{"formula": "amorphous SiOₓ with x = 1.5 (modelled as Si44O66)", "case": "reaction Si-O + HF → Si-F + H-O of one molecule with one Si-O bond, at one 1.64 Å bond picked as typical, with the attacked Si bonded to 4 O, and the leaving O to 2 Si at an angle of 124° to the bond", "xc": "rev-vdW-DF2 on r²SCAN+rVV10 geometries", "remark": "the same calculation in r2SCAN+rVV10 missed its lab check on reaction energies; the glass is a bond-switching model", "ΔE_rxn (vs. free molecule + empty glass, negative = favourable) [eV]": 0.40}
{"formula": "isolated Cu⁰–Pb⁰ atom pair", "case": "lowest-energy electronic solution found, head-on encounter, energy as ECM", "xc": "scalar-relativistic r²SCAN", "remark": "not checked against measurements", "r_min(E = 1000 eV) [Å]": 0.672, "r_min(E = 3000 eV) [Å]": 0.4952}
{"formula": "the gas-phase protolysis Rh(Me-amd)(CO)2 + HCOOH → Rh(HCOO)(CO)2 + HMe-amd", "case": "HMe-amd: N,N'-dimethylacetamidine, Me-amd: N,N'-dimethylacetamidinate", "xc": "PBE0-D3(BJ)//ωB97X-D3(BJ)", "remark": "the same calculation in ωB97M-V missed its lab check on transition metals' reaction enthalpies", "ΔHr(T = 298 K) [kJ mol⁻¹]": 19.8}
{"formula": "Cl replacing Sc at the coincidence interface between Al3Sc(111) and Ti(0001)", "case": "1 solute per 0.87 nm², 1:4 surface unit cell match, twist angle 0°, Ti strain -1.6% and -1.6%", "xc": "r²SCAN", "remark": "not checked against measurements; an idealized interface, with no sites tried inside the Ti", "ΔE_seg for the lowest-energy segregation site, bulk Al3Sc substitutional reference (negative = attractive) [eV]": -2.77}
{"formula": "Mo((CH3)3CN)Cl adsorbed on Mo(110)", "xc": "rev-vdW-DF2", "adsorbate net charge from Bader charge analysis [e]": -1.05, "change in work function due to adsorption of one adsorbate per 1.12 nm² [eV]": -0.95, "harmonic ν_max of the adsorbate [cm-1]": 3003}
{"formula": "SiC (silicon carbide)", "sg": "P63mc", "case": "4H polytype, pure shear stress on the (10-10) plane in the [-12-10] direction", "xc": "r²SCAN", "true shear stress at a shear strain of 1.4% [GPa]": 2.93, "true shear stress at a shear strain of 3.5% [GPa]": 7.29, "true shear stress at a shear strain of 7% [GPa]": 14.3, "true shear stress at a shear strain of 10.5% [GPa]": 20.8, "true shear stress at a shear strain of 14% [GPa]": 26.5, "true shear stress at a shear strain of 17.5% [GPa]": 31.4}
{"formula": "bixbyite indium sesquioxide", "sg": "Ia-3", "case": "In vacancy (V_{In}), ground-state structure at each charge state q", "xc": "DD-r²SCAN", "remark": "not checked against measurements", "relaxation volume in charge state 0 [Å³]": 2.6}
{"formula": "isolated Ag⁰–W⁰ atom pair", "case": "lowest-energy electronic solution found, head-on encounter, energy as ECM", "xc": "scalar-relativistic Hartree-Fock", "remark": "not checked against measurements", "r_min(E = 300 eV) [Å]": 0.964, "r_min(E = 1000 eV) [Å]": 0.730, "r_min(E = 3000 eV) [Å]": 0.537}
{"formula": "amorphous Al2O3 with 7.2 OH per nm²", "case": "C atom (bonded to 2 O and C) of intact adsorbed tBuCOOH, coverage 0.90 per nm²", "xc": "PBEsol ΔSCF on r²SCAN+rVV10 geometries", "remark": "not checked against measurements; one small patch, and a learned potential made the glass; the surface is metastable, as it has a lower form; less sure, as electrons probably drifted into a level that the hole pulls down", "core-level C 1s binding-energy shift (relative to C bonded to 2 O and C in gaseous tBuCOOH) [eV]": -0.02}
{"formula": "bare Ru(0001) surface relative to amorphous HfO2 with 6.7 OH nm⁻²", "case": "initial uptake of HfCl4 after the inhibitor trimethoxy(propyl)silane (100 Pa; a full layer wherever it stays), precursor pressure at the surface 10 Pa", "xc": "transition-state theory on optB88-vdW//r²SCAN+rVV10 (no better than guessing on published processes)", "remark": "r2SCAN+rVV10 missed its lab check on sticking probabilities; first steps on ideal surfaces, not a film's selectivity; one patch of a glass that a learned potential made; the limits are for a further step that takes 1 s or no time; this approach missed its lab check on selectivity; uptake on Ru(0001) is rough", "lower limit of log10 r_uptake(Ru(0001)) − log10 r_uptake(HfO2) at 150 °C": -4.0, "orders of magnitude by which uptake on Ru(0001) is faster than on HfO2 at 150 °C, upper limit": 0.1}
{"formula": "clean (100) surface of silicon with buckled dimers in a p(2×2) arrangement", "case": "one impact of a neutral 15 eV Ar atom, incident along the normal, aimed at a point 0.1 Å from the middle of the widest gap between the top atoms, on a line that passes 2.00 Å from Si 1.4 Å below the top and 0.10 Å from Si 2.7 Å below the top, slab at 0 K, depths below the host's highest atom, negative above it", "xc": "r²SCAN molecular dynamics", "remark": "one trajectory, not a mean", "instantaneous separation r between the projectile and its nearest neighbour at 87.7 fs [Å]": 2.85, "instantaneous separation r between the projectile and its nearest neighbour at 212.7 fs [Å]": 3.09, "instantaneous separation r between the projectile and its nearest neighbour at 338.7 fs [Å]": 2.92, "instantaneous separation r between the projectile and its nearest neighbour at 464.7 fs [Å]": 3.54, "instantaneous separation r between the projectile and its nearest neighbour at 587.7 fs [Å]": 4.13}
{"formula": "bare amorphous InGaZnO4 substrate", "case": "C atom (in C2H5; bonded to 2 H and C, and to In of the surface) of reacted InEt3 (split into C4H10In (on O) and C2H5 (on In)), adsorbate coverage of 0.86 per nm²", "xc": "r²SCAN+rVV10", "remark": "one small patch, and a learned potential made the glass; other products may be lower", "bonded C–H distance [Å]": 1.09, "carbon–carbon bond length [Å]": 1.53, "bond length between adsorbate C and surface In [Å]": 2.18, "height relative to the topmost heavy atom of the surface before adsorption [Å]": 0.8}
{"formula": "clean (111) facet of Cu", "case": "reaction C4H4N* + H2O → pyrrole + OH* at a full inhibitor layer of pyrrole (bound by pyrrole → C4H4N* + ½ H2; 4.0 per nm²), cell footprint 1.48 nm²", "xc": "rev-vdW-DF2//r²SCAN+rVV10", "remark": "r2SCAN+rVV10 missed its lab check on layers' densities and losses; other bonds change too", "energy of the separated products relative to the separated reactants [eV]": 0.56, "E_des of the gaseous product [eV]": 0.89}
{"formula": "Hacac on Rh(111)", "case": "Hacac: acetylacetone (enol)", "xc": "detailed balance with unit sticking on optB88-vdW//rev-vdW-DF2", "remark": "the same calculation in rev-vdW-DF2 missed its lab check on binding energies", "log10 k_des (s⁻¹) at 200 °C": 3.2, "log10 k_des (s⁻¹) at 300 °C": 6.0, "log10 k_des (s⁻¹) at 400 °C": 8.0}
{"formula": "Ti2AlC", "sg": "P63/mmc", "case": "interstitial O, most stable site, O next to 3 Al and 2 Ti, O taken from H2O with release of H2", "xc": "r²SCAN+rVV10 on rescaled r²SCAN geometries", "remark": "not checked against measurements", "E_sol (no ZPE) [eV]": -1.68, "impurity solution energy after r2SCAN zero-point correction [eV]": -1.91}
{"formula": "alpha-quartz silicon dioxide", "sg": "P3221", "case": "C on the Si site (C_{Si}), charge 0, C2 symmetry, local vibrational mode: the 5th highest of 6, in a phonon gap", "xc": "r²SCAN", "fraction of the mode's kinetic energy on an O atom 1.40 Å from the defect's C (smaller fraction of 2 such atoms)": 0.09, "modal KE fraction (nearby Si, 3rd highest value of 4)": 0.04, "squared amplitude of the normalised mass-weighted eigenvector on a nearby Si atom (4th largest value among 4 such atoms)": 0.04}